amorphous mixed oxide of indium, gallium and zinc in the atomic proportions 1:3:2, O atom (neighbours Zn at 1.91 Å (which has 4 O), Zn at 1.93 Å (4 O), Zn at 2.01 Å (4 O), Ga at 2.23 Å (5 O)), undefected host, quenched structure no. 5 by LAK ΔSCF on r2SCAN geometries (remark: not checked against measurements; a learned potential made the glass) → O 1s chemical shift in binding energy, referenced to the average of all O sites in the defect-free film -0.54 eV
gaseous MoO2Br2, name: dibromodioxomolybdenum by PBE0-D3(BJ)//ωB97X-D3(BJ) (remark: not checked against measurements) → vertical IE 11.01 eV, adiabatic ionization potential 10.89 eV, vertical electron affinity 2.11 eV, AEA 2.69 eV, vertical detachment energy of the anion 3.12 eV
bcc W, vacancy-assisted diffusion of substitutional Mg on W sites, path: the lowest for long-range travel by r2SCAN → migration barrier E$_{m}$ 1.93 eV
a-InGaZnO$_{4}$ model prepared by cooling at 270 K/ps, metal with a share of the trapped electrons at an O vacancy holding one H (charge -1; with two electrons trapped on metals) by r2SCAN (remark: such values missed their lab check; a learned potential made the glass; most sites may ionize in a larger cell; most sites include a lasting rearrangement of the glass; most sites are probably less stable than at charge +1) → magnitude of the ⁶⁷Zn quadrupole coupling constant C_Q, averaged over 9 sites where the metal is Zn 23.2 MHz, smallest magnitude of C_Q = e²qQ/h for ⁶⁷Zn among 9 sites where the species is Zn 14.8 MHz, maximum magnitude of the ⁶⁷Zn quadrupolar coupling constant C_Q over 9 sites where that atom is Zn 43.3 MHz, spread (1 s.d.) in the absolute value of the nuclear quadrupole coupling constant C_Q of ⁶⁷Zn among 9 sites where the atom is zinc 9.9 MHz
gas-phase ion-pair formation e⁻ + RuMeF3 → RuF3⁻ + CH3⁺ + e⁻ by ωB97M-V//ωB97X-D3(BJ) (remark: not checked against measurements; a ground state's spin is unsure) → E$_{th}$ (thermochemical, 0 K) 8.77 eV
adsorbate-free α-Al$_{2}$O$_{3}$(0001), etch step *OH + *OH → *O + H2O(g) (H2O forming from OH and a neighbouring OH; once the site has reacted with 2 HBr), in-plane cell area of 1.37 nm² by rev-vdW-DF2//r2SCAN+rVV10 (remark: not checked against measurements; the product is barely a minimum) → desorption energy E$_{des}$ of the volatile product 1.22 eV
slab model of the monoclinic HfO$_{2}$ (001) surface (P21/c, free-standing, 6 cation layers), 2×1 cell, bare, doped with 2 Gd for Hf and 1 O vacancy per 53 Å² cell, dopants in the outermost cation layer by r2SCAN on r2SCAN+rVV10 geometries (remark: not checked against measurements; includes a lasting rearrangement of the host) → solution energy E$_{sol}$ referenced to C-type Gd$_{2}$O$_{3}$ and monoclinic HfO$_{2}$ -0.283 eV per Gd, change in E$_{vac}$(dopant side) − E$_{vac}$(far side) due to doping -1.22 eV
orthorhombic Rh$_{2}$Si (Pnma) by TASK (remark: not checked against measurements) → resistivity–mean free path product for transport along a, constant-λ approximation 15.7 ×10⁻¹⁶ Ω m², product of bulk resistivity and electron mean free path for current along b, with constant mean free path 16.2 ×10⁻¹⁶ Ω m², resistivity–mean free path product for transport along c, constant-λ approximation 10.9 ×10⁻¹⁶ Ω m², product of bulk resistivity and electron mean free path, averaged over current directions, with constant mean free path 13.8 ×10⁻¹⁶ Ω m²